1. Sr₅BaO₆(010) surface [C2/m, No. 12], slab thickness = 11.0 Å: HSE06 conduction band minimum below the vacuum level 1.09 eV
2. CuSr₂P₂O₈(001) surface [C2/m, No. 12], slab thickness = 18.8 Å: PBEsol (remark: not the ground state) conduction band minimum below the vacuum level 4.99 eV
3. SrBe2N2 [I4/mcm], (100) surface, 5.6 Å film: r²SCAN conduction band minimum below the vacuum level 2.63 eV
4. BiKO₂(100) surface [C2/c, No. 15], slab thickness = 6.4 Å: PBEsol conduction band minimum below the vacuum level 2.73 eV
5. MgHg2S3 [Imm2], (010) surface, 18.4 Å film: HSE06 conduction band minimum below the vacuum level 4.80 eV
6. Pt₂SnS₂Se₄ [C2/m, No. 12], sheet, 2-layer: optB86b-vdW conduction band minimum below the vacuum level 4.79 eV
7. SnVS₄ [P2/c, No. 13], sheet, 1L: HSE06+D3(BJ) (remark: doubtful) conduction band minimum below the vacuum level 5.74 eV
8. ordered InAs₀.₅Sb₀.₅(110) surface [I-42d, No. 122], slab thickness = 6.7 Å: MS-B86bl conduction band minimum below the vacuum level 4.29 eV
9. delta-lithium aluminium oxide(110) surface, slab thickness = 6.9 Å: HSE06 conduction band minimum below the vacuum level 1.64 eV
10. NbK₂RbO₄(100) surface [I-42m, No. 121], slab thickness = 11.8 Å: HISS conduction band minimum below the vacuum level 1.43 eV
11. RhNbBaO₆(11-20) surface [P312, No. 149], slab thickness = 10.5 Å: LDA conduction band minimum below the vacuum level 5.86 eV
12. scandium orthoaluminate(010) surface [P2₁/m, No. 11], slab thickness = 9.7 Å: HSE06 conduction band minimum below the vacuum level 1.40 eV
13. CdMg₂Te₃(010) surface [Cc, No. 9], slab thickness = 6.8 Å: TASK conduction band minimum below the vacuum level 2.57 eV
14. Sn₂ZrSe₆, sheet: TM conduction band minimum below the vacuum level 5.72 eV
15. Ca₂GeP₂(100) surface [Cmc2₁, No. 36], slab thickness = 3.8 Å: PBEsol+D3(BJ) conduction band minimum below the vacuum level 1.75 eV
16. InSc₂N₃(010) surface [Pmmn, No. 59], slab thickness = 9.1 Å: HSE06 conduction band minimum below the vacuum level 2.18 eV
17. AlSiP₃(100) surface [Pnma, No. 62], slab thickness = 8.8 Å: MS0 (remark: doubtful: the cells may differ in a second way, such as a distortion that only some of them made, so their differences needn't come from the stated change) conduction band minimum below the vacuum level 4.06 eV
18. Ag₂CaS₂(11-20) surface [P-3m1, No. 164], slab thickness = 8.3 Å: PBEsol conduction band minimum below the vacuum level 3.67 eV
19. Ce₂N₂Se(11-20) surface [P-3m1, No. 164], slab thickness = 7.8 Å: TASK conduction band minimum below the vacuum level 2.65 eV
20. Cs2PtH4 [P42/mnm], (100) surface, 9.1 Å film: HSE06 conduction band minimum below the vacuum level 0.98 eV
21. K2HgSnSe4 [I-42m], (001) surface, 10.4 Å film: r²SCAN conduction band minimum below the vacuum level 5.52 eV
22. Sn₂SrRb₂Se₄(010) surface [C2/m, No. 12], slab thickness = 4.2 Å: HSE06 conduction band minimum below the vacuum level 3.03 eV
23. TlNa₂As(010) surface [P2₁/m, No. 11], slab thickness = 11.3 Å: PBEsol conduction band minimum below the vacuum level 2.94 eV
24. SbSeCl, I(Cl) defect in a sheet, 1 out of 12: PBEsol (remark: doubtful) conduction band minimum below the vacuum level 4.52 eV